First-principles data

According to r2SCAN, CsMgPO4·6H2O (space group F-43m) (remark: has imaginary modes) has a largest imaginary phonon frequency of -67 1/cm and a high-frequency edge of the phonon DOS of 3396 1/cm.
At the r2SCAN+rVV10 level, Ag2TeO3 (space group C2/m) (remark: has imaginary modes) shows a largest imaginary phonon frequency of -27 1/cm, a high-frequency edge of the phonon DOS of 737 1/cm and a frequency of the uppermost LO branch as q → 0 of 736 1/cm.
According to r2SCAN, SrGe$_2$F$_{11}$ (space group Ima2, no. 46) (remark: has imaginary modes) has a largest imaginary phonon frequency of -99 1/cm, a high-frequency edge of the phonon DOS of 723 1/cm and a frequency of the uppermost LO branch as q → 0 of 716 1/cm.
At the r2SCAN level, Ba$_6$Sc$_2$Ti$_4$O$_{17}$ (space group P6$_3$/mmc, no. 194) (remark: has imaginary modes) shows a largest imaginary phonon frequency of -72 1/cm and a high-frequency edge of the phonon DOS of 896 1/cm.
At the r2SCAN+rVV10 level, AgSeO₃ (space group C2/m, No. 12) (remark: has imaginary modes) shows a largest imaginary phonon frequency of -43 1/cm, a high-frequency edge of the phonon DOS of 812 1/cm and a frequency of the uppermost LO branch as q → 0 of 808 1/cm.
At the r2SCAN+rVV10 level, Ba$_2$GeSe$_2$S$_2$ (space group P2$_1$/m, no. 11) (remark: has imaginary modes) shows a largest imaginary phonon frequency of -14 1/cm, a high-frequency edge of the phonon DOS of 412 1/cm and a frequency of the uppermost LO branch as q → 0 of 412 1/cm.
At the r2SCAN level, Ag$_2$Hf(PO$_4$)$_2$ (space group P$\bar{3}$, no. 147) (remark: has imaginary modes) shows a largest imaginary phonon frequency of -39 1/cm, a high-frequency edge of the phonon DOS of 1219 1/cm and a frequency of the uppermost LO branch as q → 0 of 1219 1/cm.
At the r2SCAN level, Rb$_2$LaNb$_2$O$_7$Cl (space group P4/mmm, no. 123) (remark: has imaginary modes) shows a largest imaginary phonon frequency of -124 1/cm and a high-frequency edge of the phonon DOS of 930 1/cm.
At the r2SCAN+rVV10 level, CsPbBr$_3$ (space group P4/mbm, no. 127) (remark: has imaginary modes) shows a largest imaginary phonon frequency of -15 1/cm and a high-frequency edge of the phonon DOS of 163 1/cm.
According to r2SCAN, SrHf(PO$_4$)$_2$ (space group C2/m, no. 12) (remark: has imaginary modes) has a largest imaginary phonon frequency of -56 1/cm, a high-frequency edge of the phonon DOS of 1211 1/cm and a frequency of the uppermost LO branch as q → 0 of 1211 1/cm.
At the r2SCAN level, low-pressure Mg$_3$BN$_3$ (remark: has imaginary modes) shows a largest imaginary phonon frequency of -67 1/cm and a high-frequency edge of the phonon DOS of 1848 1/cm.
At the r2SCAN level, Hf$_5$Al$_3$ (space group P6$_3$/mcm, no. 193) (remark: has imaginary modes) shows a largest imaginary phonon frequency of -47 1/cm and a high-frequency edge of the phonon DOS of 361 1/cm.
At the r2SCAN level, LiMo2O5(AsO4) (space group Pmmn) (remark: has imaginary modes) shows a largest imaginary phonon frequency of -25 1/cm, a high-frequency edge of the phonon DOS of 1041 1/cm and a frequency of the uppermost LO branch as q → 0 of 1041 1/cm.
At the r2SCAN level, Ag3Rh(PO4)2 (space group C2/m) (remark: has imaginary modes) shows a largest imaginary phonon frequency of -79 1/cm, a high-frequency edge of the phonon DOS of 1120 1/cm and a frequency of the uppermost LO branch as q → 0 of 1111 1/cm.
At the r2SCAN+rVV10 level, VMo2Se2S4 (space group P3m1) (remark: has imaginary modes) shows a largest imaginary phonon frequency of -12 1/cm.
According to r2SCAN, SrGa$_2$O(BO$_3$)$_2$ (space group R32, no. 155) (remark: has imaginary modes) has a largest imaginary phonon frequency of -61 1/cm, a high-frequency edge of the phonon DOS of 1380 1/cm and a frequency of the uppermost LO branch as q → 0 of 1380 1/cm.
At the r2SCAN level, Ba2Ag2ZnO2Se2 (space group Cmce) (remark: has imaginary modes) shows a largest imaginary phonon frequency of -37 1/cm, a high-frequency edge of the phonon DOS of 622 1/cm and a frequency of the uppermost LO branch as q → 0 of 609 1/cm.
At the r2SCAN+rVV10 level, CsSrTaS$_4$ (space group P2$_1$/m, no. 11) (remark: has imaginary modes) shows a largest imaginary phonon frequency of -40 1/cm, a high-frequency edge of the phonon DOS of 461 1/cm and a frequency of the uppermost LO branch as q → 0 of 461 1/cm.
According to r2SCAN, InAl$_2$SnS$_6$ (space group C2/c, no. 15) (remark: has imaginary modes) has a largest imaginary phonon frequency of -106 1/cm.
According to r2SCAN, Sr$_2$MgIrO$_6$ (space group Fm$\bar{3}$m, no. 225) (remark: has imaginary modes) has a largest imaginary phonon frequency of -105 1/cm.
According to r2SCAN+rVV10, B$_4$O$_5$F$_2$ (space group C2/m, no. 12) (remark: has imaginary modes) has a largest imaginary phonon frequency of -57 1/cm, a high-frequency edge of the phonon DOS of 1617 1/cm and a frequency of the uppermost LO branch as q → 0 of 1617 1/cm.
At the r2SCAN level, MnInZrS$_3$ (space group Cmcm, no. 63) (remark: has imaginary modes) shows a largest imaginary phonon frequency of -23 1/cm and a high-frequency edge of the phonon DOS of 341 1/cm.
According to r2SCAN, GaSiF$_5$ (space group Immm, no. 71) (remark: has imaginary modes) has a largest imaginary phonon frequency of -83 1/cm, a high-frequency edge of the phonon DOS of 918 1/cm and a frequency of the uppermost LO branch as q → 0 of 918 1/cm.
At the r2SCAN level, SbP3O9 (space group C2221) (remark: has imaginary modes) shows a largest imaginary phonon frequency of -31 1/cm, a high-frequency edge of the phonon DOS of 1364 1/cm and a frequency of the uppermost LO branch as q → 0 of 1362 1/cm.
According to r2SCAN+rVV10, Ba$_2$MnTiSe$_6$ (space group P$\bar{3}$m1, no. 164) (remark: has imaginary modes) has a largest imaginary phonon frequency of -24 1/cm.
At the r2SCAN+U level, Ba2ZrWO6 (space group I4/mmm) (remark: has imaginary modes) shows a largest imaginary phonon frequency of -57 1/cm and a high-frequency edge of the phonon DOS of 793 1/cm.
At the r2SCAN level, SrCaHfTiO6 (space group F-43m) (remark: has imaginary modes) shows a largest imaginary phonon frequency of -191 1/cm and a high-frequency edge of the phonon DOS of 884 1/cm.
At the r2SCAN+rVV10 level, Sr4SnTe5 (space group I4/mmm) (remark: has imaginary modes) shows a largest imaginary phonon frequency of -68 1/cm, a high-frequency edge of the phonon DOS of 164 1/cm and a frequency of the uppermost LO branch as q → 0 of 164 1/cm.
At the r2SCAN level, antiperovskite Na$_3$OCl (remark: has imaginary modes) shows a largest imaginary phonon frequency of -51 1/cm, a high-frequency edge of the phonon DOS of 478 1/cm and a frequency of the uppermost LO branch as q → 0 of 478 1/cm.
According to r2SCAN, BaCa$_2$Ti$_2$O$_7$ (space group I4/mmm, no. 139) (remark: has imaginary modes) has a largest imaginary phonon frequency of -111 1/cm, a high-frequency edge of the phonon DOS of 810 1/cm and a frequency of the uppermost LO branch as q → 0 of 773 1/cm.
According to r2SCAN, CaGaAs (space group Pnma, no. 62) (remark: has imaginary modes) has a largest imaginary phonon frequency of -41 1/cm.
At the r2SCAN level, Hf2Al3C4 (space group P63/mmc) (remark: has imaginary modes) shows a largest imaginary phonon frequency of -53 1/cm and a high-frequency edge of the phonon DOS of 864 1/cm.